First-principles data

[r²SCAN] Ir₂MgCa₂ (Immm): V_zz(Ir) = -18.0 ×10²¹ V/m², EFG asymmetry parameter η at the Ir site = 0.69, Ir quadrupolar coupling magnitude = 355 MHz, highest ν_NQR(Ir) = 191 MHz
[r²SCAN] IrRhTiGe (I4̄m2): V_zz(Rh) = -0.92 ×10²¹ V/m²
[HSE06+SOC] IrP₃O₉ (P1̄), hole carriers (remark: The holes are so heavy that they may hop rather than move in bands, which the calculation assumes): S (300 K, doping 1e+21 cm⁻³) = 143 uV/K
[r2SCAN+rVV10] CrB-type NiB (110) grown on hexagonal CaTa₄O₁₁ (101̄2): interfacial dipole shift = 0.24 eV
[r²SCAN] RhIr2Sn4 (C2/m): V_zz(Ir) = -10.1 ×10²¹ V/m², EFG asymmetry parameter η at the Ir site = 0.73, Ir quadrupolar coupling magnitude = 200 MHz, highest ν_NQR(Ir) = 108 MHz
[r2SCAN+SOC] Ir₃Ni₂Fe (C2/m): magnetocrystalline anisotropy K = 3.74 MJ/m³, magnetic anisotropy energy (MAE) = 0.60 meV per magnetic atom
[r2SCAN with HSE06 band edges] Y₂SrSi₃O₁₀ (P1̄), vanadium-on-yttrium substitution, site 2i at 0.34 0.24 0.69: no-phonon line energy for electron trapping by the defect in charge state +1 = 4.25 eV, structural relaxation energy after a defect of charge +1 captures an electron = 1.15 eV, average vibrational quantum for electron capture by a centre of charge +1 = 90 meV, lower bound on the Huang–Rhys factor S for electron capture in charge state +1 = 12.9, classical barrier for nonradiative electron capture in the +1 charge state = 2.08 eV, emission maximum assuming radiative electron capture by a center of charge +1 = 3.10 eV
[r2SCAN+SOC] RhCaSr₂O₆ (P2₁/c): Rh orbital moment for magnetization along [1 0 0.57] = 0.010 Bohr magnetons, Rh orbital moment for magnetization along [1 0 −0.59] = 0.010 Bohr magnetons
[r²SCAN] Ti5TaPt2 (P-4m2): V_zz(Pt) = 4.11 ×10²¹ V/m², EFG asymmetry parameter η at the Pt site = 0.88
[r2SCAN+SOC] VBaLiF₆ (C2): V orbital moment for magnetization along [−0.09 0 1] = -0.038 Bohr magnetons
[r2SCAN with HSE06 band edges] baghdadite (ZrCa₃Si₂O₉), niobium-on-zirconium substitution (Nb(Zr)), in the growth that favours it most: defect formation energy at the valence band maximum (q = +1) = -3.72 eV, defect formation energy at the valence band maximum (q = 0) = 0.41 eV, defect formation energy at the valence band maximum (q = -1) = 5.70 eV, defect formation energy at the valence band maximum (q = -2) = 11.87 eV
[HSE] zinc-blende BAs, beryllium–carbon complex (Be(B)–C(As)) (remark: shallow levels aren't counted): lower limit of the stable charge-state range = -2 e
[HSE] Rb2CeScSe4 (P2/m): calculated smallest direct band-gap energy E_g,dir = 2.55 eV
[r2SCAN+SOC] Pd₃Sr₂P₃ (Immm) (remark: The undoped crystal's own electrons and holes change the coefficient by 10 μV/K or more up to 10²¹ per cm³ at 300 K, up to 10²¹ at 600 K and up to 10²¹ at 900 K, and the second set's often at heavier doping and lower temperature too. Those values, of which some even have their sign reversed, hang on the overlap, and on giving electrons and holes the same relaxation time. r2SCAN can close a real gap): intrinsic S at 300 K = 0 uV/K, intrinsic S at 600 K = -1 uV/K
[r2SCAN+SOC] VHf₃P₄ (P3m1): V orbital moment for magnetization along [0.50 1 −0.41] = -0.022 Bohr magnetons
[r2SCAN+SOC] La2Co2Ge2N (C2/m): Co orbital moment for magnetization along [−0.01 0 1] = 0.051 Bohr magnetons, N orbital moment for magnetization along [−0.01 0 1] = 0.002 Bohr magnetons
[r²SCAN] amorphous As₁₁Te₃₀Se₄₈S₁₁: DC dielectric constant = 11.591
[r2SCAN+SOC] Fe₂NbY (P4/mmm): magnetocrystalline anisotropy K = 1.07 MJ/m³, magnetic anisotropy energy (MAE) = 0.24 meV per magnetic atom
[r²SCAN] Sc4MgRu (P4/mmm): AFM–PM transition temperature T_N = 216 K, paramagnetic Curie–Weiss temperature = 240 K
[HSE] TaAmRa₂O₆ (R3̄): calculated band-gap energy = 2.93 eV
[r2SCAN+SOC] Pt₅NiFe₆ (Immm): orbital moment μ_L of Ni for b-axis magnetisation = 0.013 Bohr magnetons, nickel orbital moment m_orb for S ∥ a = 0.033 Bohr magnetons
[r²SCAN] SnAuLa₂ (P2₁/m): V_zz(Au) = 28.1 ×10²¹ V/m², EFG asymmetry parameter η at the Au site = 0.50, Au quadrupolar coupling magnitude = 371 MHz, highest ν_NQR(Au) = 193 MHz
[r²SCAN] Ir₂Ce₃B₂N₃ (I4/mmm): average partial charge on cerium by Bader partitioning = 1.79 e, average partial charge on iridium by Bader partitioning = -0.68 e, average partial charge on boron by Bader partitioning = 0.84 e, average partial charge on nitrogen by Bader partitioning = -1.89 e
[r2SCAN+SOC] Ti2MnCo (P4/mmm): orbital moment μ_L of Ti for b-axis magnetisation = -0.006 Bohr magnetons, orbital moment μ_L of Co for b-axis magnetisation = 0.034 Bohr magnetons